First-principles data

Q: What does r2SCAN on HSE06 geometries give for the N–P complex (NP–PIn) in InP (charge +1, spin 1/2, about C3v symmetry, nucleus: P with 1 P at 2.26 Å and 3 In at 2.61 to 2.65 Å, 4.57 Å from the atom with the most spin, mean of 3 alike) (remark: this charge is never the stable one)?
A: The net spin on the atom (in its Voronoi cell) is 0.012 electrons.

Q: What does RPBE//r2SCAN+rVV10 give for the etch step *GaF + HF(g) → *GaF-F + H (on 1 As) (HF splitting its H-F bond; once the site has reacted with 1 HF) on bare GaAs(110) (1.35 nm² cell) (remark: not checked against measurements; a higher saddle may lie on the way; other bonds change too; the product isn't quite the equation's; the saddle covers only a later part of the step; the saddle covers only part of the step)?
A: The reverse barrier is 0.54 eV.